We ran TM on neutral V$_{Ge}$ (site 3 of 6) in Sn$_3$Ge$_7$Si$_2$ [C2] (36-atom cell) and found that its density of states within about 0.4 eV of the Fermi level is 0.192 states/eV per atom. We ran TM on MoTi$_2$N$_3$ [P4/mmm] and found that its density of states within about 0.4 eV of the Fermi level is 0.721 states/eV per atom. We ran v2-sregTM on P$_{N}$ (site 1 of 6) in TaZr$_2$Hf$_3$N$_6$ [P3m1] (16.7% P) and found that its density of states within about 0.4 eV of the Fermi level is 0.317 states/eV per atom. We ran HSE12s on the (10-10) surface of Mg2NiSi [P63/mmc] (7.1 Å film) and found that its density of states within about 0.4 eV of the Fermi level is 0.331 states/eV per atom.